Calculated properties

Crystal & Symmetry & System & Functional & Remark & Formation energy from the elements [eV/atom] \\
\hline
RuIr2Si2 & P-3m1 & - & DFT-r2SCAN & - & -0.59 \\
Hf2PtAu & P21/m & - & BEEF-vdW & doubtful: it includes the strain energy of another functional's geometry & -0.71 \\
BaNiSn & P2$_1$3, cubic & - & PET-OMat-S (machine-learned potential) & - & -0.41 \\
Au4Cu & I4/m & - & TM & doubtful: it includes the strain energy of another functional's geometry & 0.00 \\
PtSe$_3$TeV & Pm, monoclinic & - & rVV10 & - & -0.42 \\
Sn2S2SeTe & Pm & sheet, 1 layer & HSE06+D3(BJ) & doubtful: it includes the strain energy of another functional's geometry & -0.26 \\
As$_2$B$_8$Bi$_3$P$_2$Sb & Pm, monoclinic & - & mBEEF & doubtful: it includes the strain energy of another functional's geometry & 0.37 \\
Co$_4$Rh$_3$Ti & Pmm2, orthorhombic & - & DFT-r2SCAN & doubtful: it includes the strain energy of another functional's geometry & -0.08 \\
O$_8$SeTe$_3$ & C2, monoclinic & - & DFT-PBEsol & - & -1.01 \\
CrCuF$_4$Mn$_2$O$_4$ & Immm, orthorhombic & - & rVV10 & doubtful: the cell isn't fully relaxed & -1.95 \\
Hf$_5$Zn$_3$ & P4/mmm, tetragonal & - & DFT-HSE06 & doubtful: it includes the strain energy of another functional's geometry & -0.19 \\
Cd2OSe & Cmc21 & - & MACE-MPA-0 (machine-learned potential) & - & -0.83 \\
ordered Ru$_2$Si$_{0.75}$Ge$_{0.25}$ & Pm, monoclinic & - & DFT-r2SCAN & - & -0.32 \\
ordered PbSe$_{0.5}$Te$_{0.5}$ & C2/m, monoclinic & - & PET-OMAD-S (machine-learned potential) & - & -0.44 \\
Sb5Se5S2 & C2/m & - & DFT (LDA) & doubtful: it includes the strain energy of another functional's geometry & -0.22 \\
AlZr$_4$ & I4/m, tetragonal & - & DFT-HSE06 & doubtful: it includes the strain energy of another functional's geometry & -0.16 \\
YNp3Sb4 & Pm-3m & - & PET-OMat-S (machine-learned potential) & - & -0.47 \\
CuGaO$_6$SiSn & R3, rhombohedral & - & MACE-MPA-0 (machine-learned potential) & - & -1.81 \\
Cd2GeAs4 & Pnma & - & DFT (LDA) & doubtful: it includes the strain energy of another functional's geometry & -0.02 \\
FeNiPd$_3$Zr & R3m, rhombohedral & - & PET-OMat-S (machine-learned potential) & - & -0.23 \\
AgAl$_2$Ti & P4mm, tetragonal & - & MS-B86bl & doubtful: it includes the strain energy of another functional's geometry & -0.15 \\
Ti5Cu3 & Im-3m & - & DFT-r2SCAN & - & 0.03 \\
ordered GaSe$_{0.75}$S$_{0.25}$ & Pmc2$_1$, orthorhombic & - & rVV10 & - & -0.60 \\
Ba$_4$BiLi$_4$Sb$_3$ & I4mm, tetragonal & - & DFT-r2SCAN & - & -1.12 \\